1. TeO2 in the amorphous state, reaction Te-O + H2O → Te-OH + H-O of one molecule with one Te-O bond, mean over 3 typical bonds: r2SCAN+rVV10 (remark: barely checked against measurements; a learned potential made the glass; probably about 0.2 eV too low, to judge by coupled cluster on molecules; many such bonds gave no path; at some sites the attacked bond doesn't fully break) transition-state energy (relative to the free gas and the empty glass) 1.06 eV, activation barrier (from the molecule's lowest state beside the bond) 1.26 eV
2. otherwise H-saturated 3C-SiC(001)-2×1 slab, reaction H(g) + CH3* → CH4(g) (abstraction by a radical) at a surface Si atom, a neighbouring Si bears H, 1.52 nm² cell: HSE06-D3(BJ)//r2SCAN+rVV10 (remark: r2SCAN+rVV10 missed its lab check on barriers; a higher saddle may lie on the way) transition-state energy (relative to the separated reactants) 0.82 eV, reverse barrier (from the adsorbed products) 2.03 eV
3. amorphous organosilicate dielectric (SiCOH) with a CH2 bridge fraction of 0.25 (model composition Si32C16O48H32), reaction Si-O + H2S → Si-SH + H-O of one molecule with one Si-O bond, lowest found in a search over such bonds: PBE0-D3(BJ) on r2SCAN+rVV10 geometries (remark: barely checked against measurements; the glass is a bond-switching model; probably about 0.2 eV too low, to judge by coupled cluster on molecules) transition-state energy (relative to the free gas and the empty glass) 1.41 eV
4. SiO2 glass of ordinary density modelled by the bond-switching method, reaction Si-O + H2 → Si-H + H-O of one molecule with one Si-O bond, at one 1.6 Å bond picked as typical, with the attacked Si bonded to 4 O, and the leaving O to 2 Si at an angle of 147° to the bond: rev-vdW-DF2 on r2SCAN+rVV10 geometries (remark: barely checked against measurements; the glass is a bond-switching model; probably about 0.2 eV too low, to judge by coupled cluster on molecules) transition-state energy (relative to the free gas and the empty glass) 2.83 eV, activation barrier (from the molecule's lowest state beside the bond) 2.96 eV
5. organosilica glass (SiCOH) with Si:CH3 = 3:1 (model composition Si30C10O55H30), reaction Si-O + H2S → Si-SH + H-O of one molecule with one Si-O bond, lowest found in a search over such bonds: rev-vdW-DF2 on r2SCAN+rVV10 geometries (remark: barely checked against measurements; the glass is a bond-switching model; probably about 0.2 eV too low, to judge by coupled cluster on molecules) transition-state energy (relative to the free gas and the empty glass) 1.11 eV
6. ZnSnO3 in the amorphous state, reaction Sn-O + H2O → Sn-OH + H-O of one molecule with one Sn-O bond, at one 2.29 Å bond picked for a low product, with the attacked Sn bonded to 6 O, and the leaving O to 2 Zn and 2 Sn at angles of 97°, 102° and 133° to the bond: r2SCAN on r2SCAN+rVV10 geometries (remark: barely checked against measurements; a learned potential made the glass; other bonds change too; probably about 0.2 eV too low, to judge by coupled cluster on molecules; the search is unsure in glasses with a metal; the attacked bond doesn't fully break) transition-state energy (relative to the free gas and the empty glass) 1.32 eV, activation barrier (from the molecule's lowest state beside the bond) 1.60 eV
7. GeSe in the amorphous state, reaction Ge-Ge + CH3OH → Ge-OCH3 + H-Ge of one molecule with one Ge-Ge bond, at one 2.72 Å bond picked as typical, with the attacked Ge bonded to 2 Se and 1 Ge, and the leaving Ge to 2 Se and 2 Ge at angles of 114°, 115° and 127° to the bond: r2SCAN+rVV10 (remark: barely checked against measurements; a learned potential made the glass; probably about 0.2 eV too low, to judge by coupled cluster on molecules; includes a lasting rearrangement of the glass) transition-state energy (relative to the free gas and the empty glass) 1.88 eV
8. β-Si3N4(10-10) with NH2 and NH coverages of 4.5 and 4.5 nm⁻², etch step (*N)3Si(NH2) + HCl(g) → (*N)2SiCl(NH2) + *NH (HCl breaking the Si-N back bond), 1.32 nm² cell: r2SCAN+rVV10 (remark: this method missed its lab check on barriers; a higher saddle may lie on the way; the saddle covers only a later part of the step) transition-state energy (relative to the separated reactants) 0.73 eV
9. MgAl2O4 in the amorphous state, reaction Mg-O + HF → Mg-F + H-O of one molecule with one Mg-O bond, lowest found in a search over such bonds: PBE0-D3(BJ) on r2SCAN+rVV10 geometries (remark: barely checked against measurements; a learned potential made the glass; probably about 0.2 eV too low, to judge by coupled cluster on molecules; the search is unsure in glasses with a metal; the molecule may have easier ways to react; the attacked bond doesn't fully break) transition-state energy (relative to the free gas and the empty glass) -0.36 eV
10. SiOₓ glass (x = 1.75, simulated as Si40O70), reaction Si-Si + HBr → Si-Br + H-Si of one molecule with one Si-Si bond, at one 2.37 Å bond picked for a low transition state, with the attacked Si bonded to 3 O and 1 Si, and the leaving Si to 3 O and 1 Si at angles of 107°, 110° and 112° to the bond: rev-vdW-DF2 on r2SCAN+rVV10 geometries (remark: barely checked against measurements; the glass is a bond-switching model; other bonds change too; probably about 0.2 eV too low, to judge by coupled cluster on molecules) transition-state energy (relative to the free gas and the empty glass) 1.06 eV, activation barrier (from the molecule's lowest state beside the bond) 1.13 eV
11. Hf2Si2O5N2 in the amorphous state, reaction Hf-O + H2 → Hf-H + H-O of one molecule with one Hf-O bond, at one 2.17 Å bond picked as typical, with the attacked Hf bonded to 6 O and 1 N, and the leaving O to 1 Si and 2 Hf at angles of 98° and 121° to the bond: r2SCAN+rVV10 (remark: barely checked against measurements; a learned potential made the glass; other bonds change too; probably about 0.2 eV too low, to judge by coupled cluster on molecules; the search is unsure in glasses with a metal; the attacked bond doesn't fully break) transition-state energy (relative to the free gas and the empty glass) 1.85 eV
12. porous OSG (SiCOH) network of composition Si27C18O45H54 with three Si atoms for every two methyl groups, reaction Si-O + H2S → Si-SH + H-O of one molecule with one Si-O bond, at one 1.62 Å bond picked as typical, with the attacked Si bonded to 3 O and 1 C, and the leaving O to 2 Si at an angle of 141° to the bond: r2SCAN+rVV10 (remark: barely checked against measurements; the glass is a bond-switching model; probably about 0.2 eV too low, to judge by coupled cluster on molecules) transition-state energy (relative to the free gas and the empty glass) 1.73 eV, activation barrier (from the molecule's lowest state beside the bond) 2.02 eV
13. GeO2 in the amorphous state, reaction Ge-O + HCl → Ge-Cl + H-O of one molecule with one Ge-O bond, at one 1.75 Å bond picked as typical, with the attacked Ge bonded to 4 O, and the leaving O to 2 Ge at an angle of 126° to the bond: r2SCAN on r2SCAN+rVV10 geometries (remark: barely checked against measurements; a learned potential made the glass; probably about 0.2 eV too low, to judge by coupled cluster on molecules; the highest of 2 saddles) transition-state energy (relative to the free gas and the empty glass) 0.88 eV, activation barrier (from the molecule's lowest state beside the bond) 1.00 eV
14. As2Se3 in the amorphous state, reaction As-Se + NH3 → As-NH2 + H-Se of one molecule with one As-Se bond, at one 2.41 Å bond picked as typical, with the attacked As bonded to 3 Se, and the leaving Se to 2 As at an angle of 94° to the bond: r2SCAN on r2SCAN+rVV10 geometries (remark: barely checked against measurements; a learned potential made the glass; probably about 0.2 eV too low, to judge by coupled cluster on molecules; a higher saddle may lie on the way) transition-state energy (relative to the free gas and the empty glass) 1.67 eV
15. WO3 in the amorphous state, reaction W-O + NH3 → W-NH2 + H-O of one molecule with one W-O bond, at one 1.83 Å bond picked for a low product, with the attacked W bonded to 6 O, and the leaving O to 2 W at an angle of 112° to the bond: rev-vdW-DF2 on r2SCAN+rVV10 geometries (remark: barely checked against measurements; a learned potential made the glass; other bonds change too; its cells are open ones, with large voids; probably about 0.2 eV too low, to judge by coupled cluster on molecules; the search is unsure in glasses with a metal; the attacked bond doesn't fully break) transition-state energy (relative to the free gas and the empty glass) 0.00 eV, activation barrier (from the molecule's lowest state beside the bond) 1.41 eV
16. amorphous Zr2Al2O7, reaction Zr-O + NH3 → Zr-NH2 + H-O of one molecule with one Zr-O bond, at one 2.17 Å bond picked for a low transition state, with the attacked Zr bonded to 7 O, and the leaving O to 1 Al and 2 Zr at angles of 99° and 138° to the bond: r2SCAN+rVV10 (remark: barely checked against measurements; a learned potential made the glass; probably about 0.2 eV too low, to judge by coupled cluster on molecules; the search is unsure in glasses with a metal; the attacked bond doesn't fully break) transition-state energy (relative to the free gas and the empty glass) 1.03 eV, activation barrier (from the molecule's lowest state beside the bond) 1.27 eV